{"formula": "Si(110) with a monolayer of H (one on each outermost Si atom)", "case": "etch step (*Si)(*SiH)2Si• + CHF3(g) → (*Si)(*SiH)2SiF + CHF2(g) (the dangling bond taking F from CHF3), 1.25 nm² surface cell", "xc": "r2SCAN+rVV10", "Si-F distance at the transition state (a bond that the reaction forms) [Å]": 2.02, "fluorine–carbon separation in the transition state for the bond that breaks [Å]": 1.71, "ν_imag(TS) (lower bound) [cm-1]": 693}
{"formula": "Si0.5Ge0.5(100)(2×1) with one F per dimer atom", "case": "etch step (*Ge)(*GeF)(*Si)SiF + F(g) → (*Ge)(*GeF)SiF2 + *Si• (F• breaking the Si-Si back bond), 1.22 nm² cell, Si site starting with bonds of 1.59 Å to F, 2.36 Å to another Si, and 2.39 and 2.47 Å to Ge", "xc": "r2SCAN+rVV10", "remark": "its electronic state is in doubt; one random arrangement of the alloy; the etchant has already bound at the start; the saddle may be that of another motion", "interatomic Si-F distance in the activated complex (bond made by the reaction) [Å]": 2.15, "Si···Si separation in the transition state, a bond that is broken [Å]": 2.40, "lower bound on ν‡, the imaginary frequency at the saddle point [cm-1]": 192}